Calculated properties

Task: estimate the r2SCAN+rVV10+SOC result for YAg2Si2 (space group I4/mmm).
Answer: electronic density of states near the Fermi level (within about 0.4 eV) 0.219 states/eV per atom